Q: What does r²SCAN+rVV10 give for a free-standing (101) film of 12 cation layers cut from polar orthorhombic (Pca21) ZrO2 (polar axis c, bare, faces named by its polarization as cut) (remark: not checked against measurements; the film left that phase as it relaxed, and what it became depends on the search)?
A: The excess stress per surface in the direction of the 5.06 Å cell edge (positive values tensile) is -4.20 N/m, the half the slab's total excess 2D stress perpendicular to the 5.06 Å lattice vector (tensile positive) is 4.48 N/m and the excess shear stress abs(σ_12) per slab surface (axis 1 along the 5.06 Å lattice vector) is 0.04 N/m.